Relaxed structures from a DFT study of Mg substituting for Cu at the coincidence interface of Al-terminated θ-CuAl2(001) with two sheets of graphene

They can include metastable forms and reference structures, such as a clean host or a free molecule. Learned potentials proposed many of the starting structures, and made any amorphous part.

A slab (Al60C80Cu30), relaxed in r2SCAN+rVV10 with the first 58 atoms held:
170
Lattice="5.9905 5.9905 0 -11.981 5.9905 0 0 0 29.23" pbc="T T F"
C -1.664 1.918 9.841
C -3.055 2.309 9.832
C 0.729 2.502 9.838
C -0.66 2.914 9.816
C -5.859 3.106 9.823
C -1.061 4.307 9.814
C -2.451 4.716 9.832
C -7.655 4.902 9.823
C 1.332 4.911 9.85
C -9.041 5.315 9.835
C -0.06 5.302 9.836
C -5.254 5.507 9.826
C 3.722 5.499 9.838
C 2.335 5.91 9.822
C -11.84 6.102 9.85
C -2.864 6.102 9.829
C -4.254 6.506 9.815
C -9.45 6.704 9.817
C -10.842 7.105 9.822
C 1.934 7.302 9.817
C -8.452 7.706 9.832
C 0.545 7.71 9.835
C -4.659 7.897 9.829
C -6.044 8.309 9.832
C -2.257 8.504 9.838
C -8.843 9.097 9.841
C -1.26 9.5 9.814
C -6.454 9.7 9.814
C -7.846 10.1 9.816
C -5.459 10.701 9.836
C 1.737 3.51 9.893
C -3.456 3.708 9.882
C -4.858 4.113 9.86
C -6.648 5.902 9.86
C 4.729 6.506 9.893
C -0.46 6.701 9.895
C -1.862 7.109 9.878
C -7.053 7.305 9.882
C -3.652 8.898 9.878
C -4.059 10.301 9.895
Cu -1.098 0.675 12.141
Cu 1.895 3.673 12.141
Cu -3.961 3.789 12.129
Cu -6.971 6.799 12.129
Cu -0.973 6.787 12.128
Cu -3.974 9.788 12.128
Al -3.086 1.701 13.387
Al -0.11 2.755 13.391
Al -7.935 4.728 13.38
Al -1.942 4.727 13.384
Al 3.975 4.66 13.391
Al -10.982 5.792 13.383
Al -4.933 5.828 13.38
Al 1.022 5.769 13.383
Al -9.06 7.675 13.387
Al -3.03 7.73 13.375
Al -6.034 8.819 13.384
Al -0.043 8.815 13.38
C -1.229 0.664 6.483
C 1.167 1.263 6.481
C -0.226 1.666 6.482
C 2.17 2.265 6.482
C -3.026 2.461 6.482
C -4.419 2.864 6.482
C -0.63 3.06 6.481
C -2.023 3.463 6.481
C -7.219 3.659 6.481
C 1.766 3.659 6.483
C 0.373 4.062 6.482
C -4.823 4.258 6.482
C 4.163 4.258 6.481
C -6.216 4.661 6.482
C 2.769 4.662 6.482
C -2.427 4.857 6.482
C -3.82 5.261 6.481
C 5.165 5.26 6.482
C -9.016 5.456 6.481
C -0.031 5.456 6.483
C -10.41 5.86 6.481
C -1.424 5.86 6.483
C -6.62 6.055 6.482
C 2.366 6.055 6.481
C -8.013 6.459 6.482
C 0.972 6.459 6.481
C -4.224 6.654 6.482
C -5.617 7.058 6.482
C 3.368 7.058 6.482
C -1.828 7.253 6.484
C -3.221 7.657 6.483
C -8.417 7.852 6.482
C 0.568 7.852 6.482
C -0.825 8.256 6.482
C -6.021 8.451 6.482
C -7.414 8.855 6.481
C -3.625 9.05 6.484
C -5.018 9.454 6.483
C -2.622 10.053 6.482
C -5.422 10.848 6.482
Cu -1.041 0.731 14.517
Cu 1.951 3.73 14.519
Cu -3.998 3.766 14.506
Cu -6.995 6.763 14.504
Cu -1.005 6.763 14.51
Cu -3.997 9.755 14.511
Al 1.016 1.689 15.718
Al -1.968 2.795 15.708
Al -6.048 4.715 15.697
Al -0.078 4.703 15.717
Al -9.046 5.806 15.71
Al -3.055 5.809 15.711
Al 2.909 5.786 15.718
Al -4.951 7.705 15.71
Al 1.035 7.706 15.711
Al -7.964 8.791 15.706
Al -1.953 8.804 15.716
Al -6.062 10.686 15.715
Cu -1.028 0.75 16.915
Cu 1.969 3.743 16.916
Cu -4.008 3.759 16.908
Cu -7.002 6.753 16.906
Cu -1.012 6.753 16.911
Cu -4.007 9.749 16.911
Al -3.049 1.724 18.093
Al -0.059 2.782 18.102
Al -7.97 4.723 18.095
Al -1.98 4.723 18.097
Al 4.001 4.713 18.101
Al -10.973 5.782 18.093
Al -4.977 5.785 18.088
Al 1.011 5.781 18.095
Al -9.035 7.713 18.093
Al -3.042 7.718 18.091
Al -6.038 8.78 18.094
Al -0.049 8.781 18.096
Cu -1.019 0.754 19.311
Cu -4.011 3.755 19.304
Cu 1.974 3.752 19.312
Cu -7.007 6.751 19.304
Cu -1.017 6.751 19.309
Cu -4.01 9.745 19.308
Al 1.029 1.705 20.478
Al -1.961 2.805 20.472
Al -6.064 4.702 20.467
Al -0.075 4.703 20.477
Al -9.056 5.803 20.473
Al -3.066 5.802 20.474
Al 2.924 5.801 20.478
Al -4.96 7.695 20.473
Al 1.031 7.697 20.474
Al -7.954 8.797 20.472
Al -1.962 8.797 20.476
Al -6.062 10.69 20.475
Cu -4.013 3.753 21.749
Cu -1.015 0.757 21.758
Cu 1.977 3.755 21.758
Cu -7.009 6.75 21.751
Cu -1.019 6.75 21.758
Cu -4.012 9.742 21.754
Al -3.09 1.686 22.72
Al -0.099 2.834 22.721
Al -7.929 4.679 22.72
Al -1.941 4.676 22.719
Al 4.055 4.673 22.721
Al -10.916 5.825 22.718
Al -4.94 5.817 22.72
Al 1.063 5.833 22.717
Al -9.082 7.674 22.719
Al -3.104 7.663 22.714
Al -6.085 8.819 22.721
Al -0.098 8.826 22.718

A slab (Al60C80Cu29Mg), relaxed in r2SCAN+rVV10 with the first 58 atoms held:
170
Lattice="5.9905 5.9905 0 -11.981 5.9905 0 0 0 29.23" pbc="T T F"
C -1.664 1.918 9.841
C -3.055 2.309 9.832
C 0.729 2.502 9.838
C -0.66 2.914 9.816
C -5.859 3.106 9.823
C -1.061 4.307 9.814
C -2.451 4.716 9.832
C -7.655 4.902 9.823
C 1.332 4.911 9.85
C -9.041 5.315 9.835
C -0.06 5.302 9.836
C -5.254 5.507 9.826
C 3.722 5.499 9.838
C 2.335 5.91 9.822
C -11.84 6.102 9.85
C -2.864 6.102 9.829
C -4.254 6.506 9.815
C -9.45 6.704 9.817
C -10.842 7.105 9.822
C 1.934 7.302 9.817
C -8.452 7.706 9.832
C 0.545 7.71 9.835
C -4.659 7.897 9.829
C -6.044 8.309 9.832
C -2.257 8.504 9.838
C -8.843 9.097 9.841
C -1.26 9.5 9.814
C -6.454 9.7 9.814
C -7.846 10.1 9.816
C -5.459 10.701 9.836
C 1.737 3.51 9.893
C -3.456 3.708 9.882
C -4.858 4.113 9.86
C -6.648 5.902 9.86
C 4.729 6.506 9.893
C -0.46 6.701 9.895
C -1.862 7.109 9.878
C -7.053 7.305 9.882
C -3.652 8.898 9.878
C -4.059 10.301 9.895
Cu -1.098 0.675 12.141
Cu 1.895 3.673 12.141
Cu -3.961 3.789 12.129
Cu -6.971 6.799 12.129
Cu -0.973 6.787 12.128
Cu -3.974 9.788 12.128
Al -3.086 1.701 13.387
Al -0.11 2.755 13.391
Al -7.935 4.728 13.38
Al -1.942 4.727 13.384
Al 3.975 4.66 13.391
Al -10.982 5.792 13.383
Al -4.933 5.828 13.38
Al 1.022 5.769 13.383
Al -9.06 7.675 13.387
Al -3.03 7.73 13.375
Al -6.034 8.819 13.384
Al -0.043 8.815 13.38
C -1.195 0.637 6.488
C 1.202 1.236 6.486
C -0.192 1.64 6.486
C 2.204 2.239 6.487
C -2.992 2.435 6.486
C -4.385 2.838 6.486
C -0.595 3.034 6.486
C -1.989 3.437 6.485
C -7.185 3.633 6.485
C 1.801 3.633 6.488
C 0.407 4.036 6.487
C -4.789 4.232 6.487
C 4.197 4.232 6.486
C -6.182 4.635 6.486
C 2.803 4.635 6.486
C -2.393 4.831 6.486
C -3.786 5.234 6.486
C 5.199 5.234 6.487
C -8.982 5.43 6.486
C 0.004 5.43 6.487
C -10.376 5.833 6.485
C -1.39 5.833 6.488
C -6.586 6.029 6.487
C 2.4 6.029 6.485
C -7.979 6.432 6.486
C 1.006 6.432 6.486
C -4.19 6.628 6.486
C -5.583 7.031 6.486
C 3.402 7.031 6.486
C -1.794 7.227 6.488
C -3.187 7.63 6.488
C -8.383 7.826 6.486
C 0.603 7.826 6.486
C -0.791 8.229 6.486
C -5.987 8.425 6.486
C -7.38 8.828 6.485
C -3.591 9.024 6.488
C -4.984 9.427 6.487
C -2.588 10.026 6.486
C -5.388 10.821 6.487
Cu -1.035 0.725 14.507
Cu 1.954 3.729 14.517
Cu -4.002 3.768 14.5
Cu -6.996 6.762 14.527
Cu -1.01 6.765 14.505
Cu -3.996 9.757 14.504
Al 1.036 1.676 15.702
Al -1.966 2.791 15.69
Al -6.056 4.73 15.707
Al -0.083 4.703 15.713
Al -9.021 5.796 15.732
Al -3.072 5.826 15.697
Al 2.914 5.786 15.707
Al -4.974 7.713 15.727
Al 1.029 7.701 15.698
Al -7.96 8.773 15.722
Al -1.952 8.816 15.713
Al -6.058 10.673 15.709
Cu -1.013 0.74 16.89
Cu 1.981 3.734 16.903
Cu -4.017 3.762 16.884
Cu -1.02 6.761 16.907
Cu -4.004 9.75 16.91
Cu -7.002 6.752 16.987
Al -3.049 1.708 18.045
Al -0.053 2.79 18.062
Al -1.98 4.72 18.062
Al 4.028 4.682 18.074
Al -10.92 5.807 18.073
Al -5.012 5.765 18.139
Al 1.003 5.781 18.077
Al -3.089 7.685 18.058
Al -6.037 8.763 18.135
Al -0.077 8.802 18.075
Al -7.968 4.743 18.151
Al -8.989 7.722 18.165
Cu -4.003 3.721 19.244
Cu -1.006 0.749 19.252
Cu 1.973 3.767 19.28
Cu -1.029 6.741 19.305
Cu -4.01 9.755 19.323
Cu -6.999 6.731 19.509
Al -1.965 8.774 20.345
Al 1.042 1.708 20.42
Al -1.9 2.807 20.377
Al -0.092 4.738 20.438
Al -3.079 5.77 20.425
Al 2.923 5.818 20.388
Al -4.946 7.733 20.443
Al 1.013 7.689 20.432
Al -6.062 10.7 20.403
Al -5.976 4.637 20.539
Al -9.035 5.755 20.567
Al -7.987 8.817 20.574
Cu -3.881 3.638 21.627
Cu -0.978 0.76 21.663
Cu 1.917 3.833 21.702
Cu -1.052 6.85 21.791
Cu -3.93 9.705 21.822
Mg -6.915 6.694 22.34
Al -3.402 7.392 22.637
Al -2.955 1.64 22.669
Al -0.144 2.859 22.681
Al -7.636 3.96 22.703
Al -1.958 4.747 22.74
Al -10.915 5.819 22.697
Al 1.024 5.834 22.698
Al 3.827 4.909 22.822
Al -9.368 7.864 22.84
Al -6.129 9.295 22.777
Al 0.466 8.431 23.066
Al -4.844 5.126 23.199

A slab (Al60C80Cu29Mg), relaxed in r2SCAN+rVV10 with the first 58 atoms held:
170
Lattice="5.9905 5.9905 0 -11.981 5.9905 0 0 0 29.23" pbc="T T F"
C -1.664 1.918 9.841
C -3.055 2.309 9.832
C 0.729 2.502 9.838
C -0.66 2.914 9.816
C -5.859 3.106 9.823
C -1.061 4.307 9.814
C -2.451 4.716 9.832
C -7.655 4.902 9.823
C 1.332 4.911 9.85
C -9.041 5.315 9.835
C -0.06 5.302 9.836
C -5.254 5.507 9.826
C 3.722 5.499 9.838
C 2.335 5.91 9.822
C -11.84 6.102 9.85
C -2.864 6.102 9.829
C -4.254 6.506 9.815
C -9.45 6.704 9.817
C -10.842 7.105 9.822
C 1.934 7.302 9.817
C -8.452 7.706 9.832
C 0.545 7.71 9.835
C -4.659 7.897 9.829
C -6.044 8.309 9.832
C -2.257 8.504 9.838
C -8.843 9.097 9.841
C -1.26 9.5 9.814
C -6.454 9.7 9.814
C -7.846 10.1 9.816
C -5.459 10.701 9.836
C 1.737 3.51 9.893
C -3.456 3.708 9.882
C -4.858 4.113 9.86
C -6.648 5.902 9.86
C 4.729 6.506 9.893
C -0.46 6.701 9.895
C -1.862 7.109 9.878
C -7.053 7.305 9.882
C -3.652 8.898 9.878
C -4.059 10.301 9.895
Cu -1.098 0.675 12.141
Cu 1.895 3.673 12.141
Cu -3.961 3.789 12.129
Cu -6.971 6.799 12.129
Cu -0.973 6.787 12.128
Cu -3.974 9.788 12.128
Al -3.086 1.701 13.387
Al -0.11 2.755 13.391
Al -7.935 4.728 13.38
Al -1.942 4.727 13.384
Al 3.975 4.66 13.391
Al -10.982 5.792 13.383
Al -4.933 5.828 13.38
Al 1.022 5.769 13.383
Al -9.06 7.675 13.387
Al -3.03 7.73 13.375
Al -6.034 8.819 13.384
Al -0.043 8.815 13.38
C 1.127 1.147 6.483
C -0.267 1.551 6.484
C 2.129 2.15 6.484
C -3.067 2.345 6.484
C -4.46 2.749 6.484
C -0.67 2.944 6.483
C -2.064 3.348 6.483
C 1.726 3.543 6.485
C 0.332 3.947 6.484
C -4.864 4.142 6.484
C 4.122 4.142 6.483
C -6.257 4.546 6.484
C 2.729 4.546 6.484
C -2.467 4.741 6.484
C -3.861 5.145 6.484
C 5.125 5.145 6.485
C -9.057 5.34 6.484
C -0.071 5.34 6.485
C -10.45 5.744 6.483
C -1.465 5.744 6.485
C -6.661 5.939 6.484
C 2.325 5.939 6.483
C -8.054 6.343 6.484
C 0.931 6.343 6.483
C -4.265 6.538 6.484
C 4.721 6.538 6.485
C -5.658 6.942 6.484
C 3.328 6.942 6.484
C -1.868 7.138 6.486
C -3.262 7.541 6.485
C -8.458 7.737 6.484
C 0.528 7.737 6.484
C -0.866 8.14 6.484
C -6.062 8.336 6.484
C -7.455 8.739 6.483
C -3.666 8.935 6.486
C -5.059 9.338 6.485
C -1.269 9.534 6.483
C -2.663 9.937 6.485
C -5.463 10.732 6.485
Cu -1.034 0.725 14.506
Cu 1.953 3.73 14.517
Cu -4.003 3.768 14.5
Cu -6.996 6.762 14.528
Cu -1.009 6.764 14.505
Cu -3.996 9.757 14.504
Al 1.036 1.677 15.703
Al -1.967 2.79 15.689
Al -6.056 4.729 15.707
Al -0.083 4.703 15.715
Al -9.022 5.797 15.732
Al -3.071 5.825 15.698
Al 2.914 5.785 15.707
Al -4.975 7.711 15.727
Al 1.031 7.701 15.697
Al -7.961 8.773 15.723
Al -1.953 8.815 15.713
Al -6.059 10.673 15.709
Cu -1.013 0.74 16.889
Cu 1.981 3.734 16.905
Cu -4.015 3.761 16.884
Cu -1.019 6.761 16.908
Cu -4.007 9.749 16.909
Cu -7.003 6.752 16.988
Al -3.051 1.707 18.043
Al -0.054 2.794 18.059
Al -7.969 4.743 18.147
Al -1.978 4.723 18.064
Al 4.029 4.681 18.074
Al -10.922 5.806 18.074
Al -5.014 5.765 18.138
Al 1.004 5.782 18.079
Al -3.092 7.679 18.052
Al -6.038 8.758 18.139
Al -0.073 8.801 18.073
Al -8.991 7.722 18.167
Cu -1.008 0.748 19.248
Cu -4.003 3.723 19.244
Cu 1.978 3.766 19.286
Cu -1.025 6.741 19.311
Cu -4.014 9.749 19.318
Cu -7.005 6.722 19.513
Al -1.96 8.784 20.315
Al 1.032 1.715 20.411
Al -1.893 2.818 20.37
Al -0.08 4.747 20.44
Al -3.077 5.78 20.424
Al 2.917 5.825 20.385
Al 1.01 7.701 20.446
Al -6.064 10.692 20.409
Al -5.968 4.64 20.54
Al -4.959 7.728 20.454
Al -9.06 5.763 20.561
Al -7.985 8.798 20.587
Cu -3.868 3.648 21.626
Cu -0.973 0.774 21.653
Cu 1.937 3.832 21.718
Cu -1.046 6.894 21.811
Cu -3.902 9.707 21.807
Mg -6.959 6.651 22.359
Al -3.415 7.39 22.64
Al -2.938 1.64 22.659
Al -0.153 2.887 22.674
Al -7.602 3.88 22.695
Al -1.957 4.78 22.741
Al -10.973 5.76 22.728
Al 1.034 5.831 22.695
Al 3.924 4.857 22.76
Al -9.433 7.804 22.813
Al -6.059 9.21 22.786
Al 0.528 8.416 23.114
Al -4.85 5.118 23.206

A slab (Al60C80Cu30), relaxed in r2SCAN+rVV10 with the first 58 atoms held:
170
Lattice="5.9905 5.9905 0 -11.981 5.9905 0 0 0 29.23" pbc="T T F"
C -1.664 1.918 9.841
C -3.055 2.309 9.832
C 0.729 2.502 9.838
C -0.66 2.914 9.816
C -5.859 3.106 9.823
C -1.061 4.307 9.814
C -2.451 4.716 9.832
C -7.655 4.902 9.823
C 1.332 4.911 9.85
C -9.041 5.315 9.835
C -0.06 5.302 9.836
C -5.254 5.507 9.826
C 3.722 5.499 9.838
C 2.335 5.91 9.822
C -11.84 6.102 9.85
C -2.864 6.102 9.829
C -4.254 6.506 9.815
C -9.45 6.704 9.817
C -10.842 7.105 9.822
C 1.934 7.302 9.817
C -8.452 7.706 9.832
C 0.545 7.71 9.835
C -4.659 7.897 9.829
C -6.044 8.309 9.832
C -2.257 8.504 9.838
C -8.843 9.097 9.841
C -1.26 9.5 9.814
C -6.454 9.7 9.814
C -7.846 10.1 9.816
C -5.459 10.701 9.836
C 1.737 3.51 9.893
C -3.456 3.708 9.882
C -4.858 4.113 9.86
C -6.648 5.902 9.86
C 4.729 6.506 9.893
C -0.46 6.701 9.895
C -1.862 7.109 9.878
C -7.053 7.305 9.882
C -3.652 8.898 9.878
C -4.059 10.301 9.895
Cu -1.098 0.675 12.141
Cu 1.895 3.673 12.141
Cu -3.961 3.789 12.129
Cu -6.971 6.799 12.129
Cu -0.973 6.787 12.128
Cu -3.974 9.788 12.128
Al -3.086 1.701 13.387
Al -0.11 2.755 13.391
Al -7.935 4.728 13.38
Al -1.942 4.727 13.384
Al 3.975 4.66 13.391
Al -10.982 5.792 13.383
Al -4.933 5.828 13.38
Al 1.022 5.769 13.383
Al -9.06 7.675 13.387
Al -3.03 7.73 13.375
Al -6.034 8.819 13.384
Al -0.043 8.815 13.38
C -0.2 1.41 6.483
C -3 2.204 6.482
C -4.393 2.608 6.482
C -0.604 2.803 6.482
C -1.997 3.207 6.482
C 1.793 3.402 6.484
C 0.399 3.806 6.483
C -4.797 4.001 6.483
C -6.19 4.405 6.483
C 2.796 4.405 6.483
C -2.401 4.601 6.483
C -3.794 5.004 6.483
C -8.99 5.2 6.482
C -0.004 5.2 6.483
C -10.383 5.603 6.482
C -1.398 5.603 6.483
C -6.594 5.799 6.483
C 2.392 5.799 6.482
C -7.987 6.202 6.483
C 0.998 6.202 6.482
C -4.198 6.398 6.482
C 4.788 6.398 6.484
C -5.591 6.801 6.483
C 3.394 6.801 6.483
C -10.787 6.997 6.482
C -1.802 6.997 6.485
C -3.195 7.4 6.484
C -8.391 7.596 6.483
C 0.595 7.596 6.483
C -9.785 7.999 6.483
C -0.799 7.999 6.483
C -5.995 8.195 6.483
C -7.388 8.598 6.482
C -3.599 8.794 6.484
C -4.992 9.197 6.483
C -1.203 9.393 6.482
C -2.596 9.796 6.483
C -7.792 9.992 6.482
C -5.396 10.591 6.483
C -6.789 10.994 6.483
Cu -1.041 0.732 14.518
Cu 1.951 3.73 14.519
Cu -3.998 3.766 14.506
Cu -6.995 6.763 14.504
Cu -1.005 6.763 14.51
Cu -3.997 9.755 14.51
Al 1.016 1.69 15.718
Al -1.967 2.795 15.708
Al -6.048 4.715 15.697
Al -0.078 4.703 15.717
Al -9.046 5.807 15.709
Al -3.055 5.809 15.711
Al 2.909 5.786 15.718
Al -4.951 7.705 15.71
Al 1.036 7.705 15.711
Al -7.963 8.791 15.706
Al -1.953 8.805 15.715
Al -6.062 10.686 15.716
Cu -1.028 0.75 16.915
Cu 1.969 3.743 16.916
Cu -4.007 3.759 16.908
Cu -7.002 6.753 16.905
Cu -1.011 6.753 16.911
Cu -4.007 9.75 16.911
Al -3.048 1.725 18.094
Al -0.058 2.782 18.102
Al -7.97 4.723 18.094
Al -1.979 4.723 18.096
Al 4.002 4.714 18.101
Al -10.972 5.782 18.094
Al -4.976 5.785 18.087
Al 1.012 5.781 18.094
Al -9.035 7.713 18.092
Al -3.042 7.718 18.091
Al -6.037 8.781 18.094
Al -0.048 8.782 18.095
Cu -1.018 0.755 19.312
Cu -4.01 3.755 19.304
Cu 1.974 3.752 19.312
Cu -7.005 6.751 19.303
Cu -1.016 6.752 19.308
Cu -4.01 9.745 19.308
Al 1.031 1.706 20.48
Al -1.961 2.805 20.472
Al -6.063 4.702 20.466
Al -0.074 4.704 20.477
Al -9.054 5.804 20.472
Al -3.064 5.802 20.473
Al 2.926 5.802 20.479
Al -4.958 7.696 20.472
Al 1.032 7.697 20.475
Al -7.953 8.797 20.47
Al -1.961 8.797 20.476
Al -6.061 10.691 20.477
Cu -4.013 3.753 21.749
Cu -7.007 6.749 21.748
Cu -1.013 0.757 21.761
Cu 1.977 3.756 21.757
Cu -1.018 6.751 21.758
Cu -4.012 9.743 21.754
Al -3.089 1.687 22.721
Al -0.101 2.837 22.72
Al -7.93 4.681 22.721
Al -1.943 4.678 22.72
Al 4.055 4.672 22.722
Al -10.909 5.831 22.716
Al -4.938 5.818 22.718
Al 1.064 5.834 22.717
Al -9.075 7.68 22.721
Al -3.102 7.664 22.714
Al -6.085 8.818 22.72
Al -0.099 8.828 22.717

A slab (Al60C80Cu29Mg), relaxed in r2SCAN+rVV10 with the first 58 atoms held:
170
Lattice="5.9905 5.9905 0 -11.981 5.9905 0 0 0 29.23" pbc="T T F"
C -1.664 1.918 9.841
C -3.055 2.309 9.832
C 0.729 2.502 9.838
C -0.66 2.914 9.816
C -5.859 3.106 9.823
C -1.061 4.307 9.814
C -2.451 4.716 9.832
C -7.655 4.902 9.823
C 1.332 4.911 9.85
C -9.041 5.315 9.835
C -0.06 5.302 9.836
C -5.254 5.507 9.826
C 3.722 5.499 9.838
C 2.335 5.91 9.822
C -11.84 6.102 9.85
C -2.864 6.102 9.829
C -4.254 6.506 9.815
C -9.45 6.704 9.817
C -10.842 7.105 9.822
C 1.934 7.302 9.817
C -8.452 7.706 9.832
C 0.545 7.71 9.835
C -4.659 7.897 9.829
C -6.044 8.309 9.832
C -2.257 8.504 9.838
C -8.843 9.097 9.841
C -1.26 9.5 9.814
C -6.454 9.7 9.814
C -7.846 10.1 9.816
C -5.459 10.701 9.836
C 1.737 3.51 9.893
C -3.456 3.708 9.882
C -4.858 4.113 9.86
C -6.648 5.902 9.86
C 4.729 6.506 9.893
C -0.46 6.701 9.895
C -1.862 7.109 9.878
C -7.053 7.305 9.882
C -3.652 8.898 9.878
C -4.059 10.301 9.895
Cu -1.098 0.675 12.141
Cu 1.895 3.673 12.141
Cu -3.961 3.789 12.129
Cu -6.971 6.799 12.129
Cu -0.973 6.787 12.128
Cu -3.974 9.788 12.128
Al -3.086 1.701 13.387
Al -0.11 2.755 13.391
Al -7.935 4.728 13.38
Al -1.942 4.727 13.384
Al 3.975 4.66 13.391
Al -10.982 5.792 13.383
Al -4.933 5.828 13.38
Al 1.022 5.769 13.383
Al -9.06 7.675 13.387
Al -3.03 7.73 13.375
Al -6.034 8.819 13.384
Al -0.043 8.815 13.38
Mg -4.293 6.388 2.854
C -0.218 1.467 6.483
C -1.611 1.87 6.484
C 0.785 2.469 6.483
C -4.411 2.665 6.485
C -5.805 3.069 6.484
C -2.015 3.264 6.485
C -3.408 3.667 6.489
C 0.381 3.863 6.483
C -1.012 4.266 6.484
C -6.209 4.462 6.486
C 2.777 4.462 6.483
C -7.602 4.866 6.484
C 1.384 4.866 6.484
C -3.812 5.061 6.492
C -5.206 5.465 6.492
C 3.78 5.465 6.483
C -10.402 5.66 6.484
C -1.416 5.66 6.487
C -11.795 6.064 6.484
C -2.809 6.064 6.491
C -8.006 6.259 6.485
C 0.98 6.259 6.484
C -9.399 6.663 6.482
C -0.413 6.663 6.486
C -5.61 6.858 6.492
C 3.376 6.858 6.483
C -7.003 7.262 6.489
C 1.983 7.262 6.483
C -3.213 7.457 6.49
C -4.607 7.861 6.491
C -9.803 8.056 6.482
C -0.817 8.056 6.485
C -2.21 8.46 6.487
C -7.406 8.656 6.485
C -8.8 9.059 6.483
C -5.01 9.255 6.487
C -6.404 9.658 6.484
C -2.614 9.854 6.485
C -4.007 10.257 6.486
C -6.807 11.052 6.483
Cu -1.041 0.73 14.521
Cu 1.949 3.731 14.518
Cu -3.996 3.764 14.505
Cu -6.995 6.763 14.495
Cu -1.005 6.764 14.514
Cu -3.997 9.755 14.505
Al 1.012 1.692 15.72
Al -1.965 2.789 15.714
Al -6.047 4.712 15.69
Al -0.08 4.707 15.723
Al -9.05 5.811 15.7
Al -3.05 5.806 15.712
Al 2.913 5.787 15.721
Al -4.947 7.702 15.7
Al 1.033 7.704 15.713
Al -7.964 8.794 15.7
Al -1.95 8.804 15.713
Al -6.064 10.686 15.713
Cu -1.026 0.747 16.93
Cu 1.967 3.748 16.912
Cu -4.005 3.753 16.903
Cu -7.001 6.753 16.887
Cu -1.012 6.756 16.925
Cu -4.006 9.75 16.9
Al -3.045 1.718 18.111
Al -0.06 2.782 18.108
Al -7.96 4.721 18.078
Al -1.975 4.722 18.101
Al 4.003 4.715 18.113
Al -10.967 5.786 18.099
Al -4.979 5.787 18.074
Al 1.01 5.787 18.112
Al -9.031 7.711 18.078
Al -3.046 7.714 18.095
Al -6.047 8.783 18.078
Al -0.048 8.78 18.108
Cu -1.008 0.75 19.336
Cu -4.003 3.747 19.295
Cu 1.969 3.76 19.303
Cu -7.005 6.751 19.311
Cu -1.025 6.756 19.332
Cu -4.009 9.745 19.294
Al -6.092 4.703 20.376
Al -9.036 5.823 20.386
Al -4.974 7.676 20.385
Al -7.921 8.795 20.381
Al 1.05 1.722 20.473
Al -1.96 2.797 20.48
Al -0.073 4.712 20.486
Al -3.082 5.784 20.467
Al 2.937 5.792 20.499
Al 1.023 7.706 20.494
Al -1.999 8.799 20.494
Al -6.022 10.688 20.495
Cu -4.036 3.776 21.748
Cu -0.978 0.723 21.805
Cu 2.002 3.733 21.757
Cu -1.051 6.783 21.802
Cu -4.011 9.742 21.759
Al -3.089 1.696 22.735
Al -0.091 2.844 22.72
Al 4.141 4.537 22.68
Al -1.948 4.667 22.72
Al -7.955 4.929 22.687
Al -5.245 5.801 22.679
Al 1.067 5.824 22.732
Al -10.735 5.925 22.664
Al -3.276 7.567 22.662
Al -8.769 7.695 22.683
Al -6.058 8.566 22.687
Al -0.181 8.96 22.676
